scheelite-type YVO4 (I41/a), +1.2% biaxial strain in the (100) plane / WC / calculated smallest direct gap 2.850 eV [measured: unstrained YVO4 (I41/amd): band gap = 3.7 eV (host lattice of activated phosphor)]
BaSrO2 (P4/mmm) / DFT-HSE06 / calculated smallest direct gap 3.592 eV / shear modulus (Hill average) 45.76 GPa / Young's modulus (Hill average) 115.8 GPa / elastic constant C11 142.6 GPa / elastic constant C12 53.41 GPa / elastic constant C13 50.77 GPa
SrGeS2O8 (R-3m, No. 166) / r2SCAN0 / calculated smallest direct gap 6.412 eV
NaAg3HfTe4 (P-43m, No. 215), +2.4% [001] uniaxial strain / DFT-PBEsol / calculated smallest direct gap 1.962 eV
ordered In0.75Ga0.25S (Cm, No. 8), under biaxial strain of -2% in the (100) plane / TPSSh / calculated smallest direct gap 1.990 eV
β-beryllium oxide, under biaxial strain of +3% in the (100) plane / DD-RSH-CAM / calculated smallest direct gap 10.91 eV / median energy of the optical transitions 18.28 eV [measured: unstrained BeO (wurtzite, P63mc): band gap = 10.5 eV (approximate value)]
InGaAl5P7 (R3m, No. 160), under biaxial strain of -1% in the (0001) plane / revPBE0 / calculated smallest direct gap 3.194 eV / energy relative to the unstrained cell 2.569 meV/atom / mean in-plane stress, positive in tension -1.949 GPa
monoclinic AlNbO4 (C2/m), -0.8% uniaxial strain along [010] / DFT-PBEsol / calculated smallest direct gap 3.853 eV